HfO2 (Pca21), La on Hf's site next to Ta on Hf's site, charge +1, spin 1/2, about C1 symmetry, nucleus: O with 1 O at 2.07 Å, 2 Hf at 2.08 to 2.09 Å and 1 La at 2.31 Å, with the most spin by DD-PBE0 on HSE06 geometries (remark: a lower, rearranged state exists; the electron may be partly the host's own) -> ¹⁷O hyperfine coupling (A_xx + A_yy + A_zz)/3 -55.6 MHz, axial component of the ¹⁷O hyperfine tensor, (A∥ − A_iso)/2 -84.4 MHz, ¹⁷O quadrupolar coupling constant C_Q -8.70 MHz, spin-up minus spin-down electron count in the atom's Voronoi cell 0.511 electrons
MgO (magnesium oxide), Li_{Mg} defect, charge +1, spin 1, about Cs symmetry, nucleus: O with 6 Mg at 2.06 to 2.13 Å, 2.95 Å from the atom with the most spin, mean of 2 alike by DD-PBE0 on HSE06 geometries (remark: HSE06, which gave the structure, may spread the hole too far) -> ¹⁷O hyperfine coupling (A_xx + A_yy + A_zz)/3 -0.99 MHz, axial component of the ¹⁷O hyperfine tensor, (A∥ − A_iso)/2 -2.63 MHz, ¹⁷O quadrupolar coupling constant C_Q -0.78 MHz, spin-up minus spin-down electron count in the atom's Voronoi cell 0.028 electrons
ZnO (zinc oxide), (Cu_{Zn} + Na_{Zn}) complex, charge -1, spin 1/2, about Cs symmetry, nucleus: O with 1 Cu at 1.86 Å, 2 Zn at 1.92 Å and 1 Na at 2.22 Å, 1.86 Å from the atom with the most spin by HSE06 hybrid DFT -> ¹⁷O hyperfine coupling (A_xx + A_yy + A_zz)/3 -30.5 MHz, axial component of the ¹⁷O hyperfine tensor, (A∥ − A_iso)/2 -17.9 MHz, ¹⁷O quadrupolar coupling constant C_Q 4.11 MHz, EFG asymmetry parameter η 0.38, spin-up minus spin-down electron count in the atom's Voronoi cell 0.103 electrons, s contribution to the site's PAW-sphere spin magnetisation 0.004 electrons
HfZrO4 (hafnium zirconium oxide) (No. 7), (C_{O} + Sr_{Hf}) complex, polar orthorhombic phase, Hf and Zr in alternate (001) planes, charge +1, spin 1/2, on the O site with 2 Hf and 2 Zr at a mean 2.19 Å, about C1 symmetry, nucleus: O with 1 C at 1.38 Å, 2 Hf at 2.14 to 2.56 Å and 1 Zr at 2.31 Å, 1.38 Å from the atom with the most spin by DD-PBE0 on HSE06 geometries (remark: this charge is never the stable one) -> ¹⁷O hyperfine coupling (A_xx + A_yy + A_zz)/3 -8.01 MHz, axial component of the ¹⁷O hyperfine tensor, (A∥ − A_iso)/2 -15.3 MHz, ¹⁷O quadrupolar coupling constant C_Q -6.71 MHz, spin-up minus spin-down electron count in the atom's Voronoi cell 0.091 electrons
α-quartz SiO2, (Hf_{Si} + Cu_{i}) complex, charge 0, spin 1/2, about C1 symmetry, nucleus: O with 2 Si at 1.63 to 1.64 Å and 1 Cu at 2.14 Å, 2.14 Å from the atom with the most spin by PBEsol on HSE06 geometries (remark: this charge is never the stable one) -> ¹⁷O hyperfine coupling (A_xx + A_yy + A_zz)/3 -36.7 MHz, axial component of the ¹⁷O hyperfine tensor, (A∥ − A_iso)/2 -2.73 MHz, ¹⁷O quadrupolar coupling constant C_Q -4.83 MHz, spin-up minus spin-down electron count in the atom's Voronoi cell 0.025 electrons
HfSiO4 (I41/amd), Ti on Hf's site next to interstitial H, charge 0, spin 1/2, about C1 symmetry, nucleus: O with 1 Si at 1.61 Å, 1 Ti at 2.03 Å and 1 Hf at 2.20 Å, 2.03 Å from the atom with the most spin by PBEsol on HSE06 geometries -> ¹⁷O hyperfine coupling (A_xx + A_yy + A_zz)/3 7.68 MHz, axial component of the ¹⁷O hyperfine tensor, (A∥ − A_iso)/2 -2.71 MHz, ¹⁷O quadrupolar coupling constant C_Q 2.95 MHz, spin-up minus spin-down electron count in the atom's Voronoi cell 0.026 electrons
zircon-type ZrSiO4, (La_{Zr} + N_{O}) complex, charge +1, spin 1/2, about C1 symmetry, nucleus: O with 1 Si at 1.60 Å and 2 Zr at 2.12 to 2.50 Å, 2.28 Å from the atom with the most spin by r2SCAN on HSE06 geometries (remark: a lower, rearranged state exists; in a test radical the isotropic part was over 25% off the all-electron value) -> ¹⁷O hyperfine coupling (A_xx + A_yy + A_zz)/3 -31.4 MHz, axial component of the ¹⁷O hyperfine tensor, (A∥ − A_iso)/2 -20.9 MHz
monoclinic Ga2O3, (V_{O} + V_{O}) complex, charge +1, spin 1/2, on the O site with 3 Ga at a mean 1.91 Å and the O site with 3 Ga at a mean 1.87 Å, about C1 symmetry, nucleus: O with 3 Ga at 1.85 to 1.95 Å, 1.9 Å from the atom with the most spin by PBEsol on HSE06 geometries (remark: this charge is never the stable one) -> ¹⁷O hyperfine coupling (A_xx + A_yy + A_zz)/3 -21.1 MHz, axial component of the ¹⁷O hyperfine tensor, (A∥ − A_iso)/2 -5.94 MHz, ¹⁷O quadrupolar coupling constant C_Q 6.73 MHz, spin-up minus spin-down electron count in the atom's Voronoi cell 0.040 electrons
bixbyite Y2O3, (Hf_{Y} + N_{O}) complex, charge -1, spin 1/2, on the Y site with 6 O at a mean 2.28 Å, about C1 symmetry, nucleus: O with 4 Y at 2.21 to 2.28 Å, 4.15 Å from the atom with the most spin by r2SCAN on HSE06 geometries (remark: in a test radical the isotropic part was over 25% off the all-electron value) -> ¹⁷O hyperfine coupling (A_xx + A_yy + A_zz)/3 -17.0 MHz, axial component of the ¹⁷O hyperfine tensor, (A∥ − A_iso)/2 -3.66 MHz
α-Al2O3 (R-3c), Pt on Al's site, charge 0, spin 1/2, about C1 symmetry, nucleus: O with 4 Al at 1.82 to 2.01 Å, 4.26 Å from the atom with the most spin by DD-PBE0 on HSE06 geometries -> ¹⁷O hyperfine coupling (A_xx + A_yy + A_zz)/3 -5.26 MHz, axial component of the ¹⁷O hyperfine tensor, (A∥ − A_iso)/2 -1.08 MHz, spin-up minus spin-down electron count in the atom's Voronoi cell 0.006 electrons
rutile GeO2 (P42/mnm), Ga on Ge's site next to Si on Ge's site, charge +1, spin 1, about Cs symmetry, nucleus: O with 2 Ge at 1.86 to 1.87 Å and 1 Ga at 1.93 Å, 2.7 Å from the atom with the most spin, mean of 2 alike by DD-PBE0 on HSE06 geometries -> ¹⁷O hyperfine coupling (A_xx + A_yy + A_zz)/3 -1.43 MHz, axial component of the ¹⁷O hyperfine tensor, (A∥ − A_iso)/2 -2.26 MHz, ¹⁷O quadrupolar coupling constant C_Q 7.23 MHz, spin-up minus spin-down electron count in the atom's Voronoi cell 0.028 electrons
m-ZrO2, Y_{Zr} defect, charge +1, spin 1, about C1 symmetry, nucleus: O with 3 Zr at 2.09 to 2.40 Å and 1 O at 2.26 Å, 2.68 Å from the atom with the most spin by DD-PBE0 on HSE06 geometries (remark: a lower, rearranged state exists) -> ¹⁷O hyperfine coupling (A_xx + A_yy + A_zz)/3 -31.1 MHz, axial component of the ¹⁷O hyperfine tensor, (A∥ − A_iso)/2 -35.4 MHz, ¹⁷O quadrupolar coupling constant C_Q -7.50 MHz, spin-up minus spin-down electron count in the atom's Voronoi cell 0.539 electrons